According to ωB97M-V//r2SCAN+rVV10, the reaction [C4H9S]* + MoO2Cl2 → Cl* + [C4H9S]MoO2Cl at a full inhibitor layer of butanethiol (bound by BuSH + F* → C4H9S* + HF; 4.2 per nm²), less one molecule per cell, on fluorine-functionalized amorphous HfO2 at a coverage of 6.7 F/nm² (1.19 nm² cell) (remark: not checked against measurements; one patch of a glass that a learned potential made; other bonds change too; the slab has a lower form) has a reaction energy to the adsorbed products, relative to the separated reactants of -0.97 eV and a reaction energy from the separated reactants to the separated products of 0.44 eV.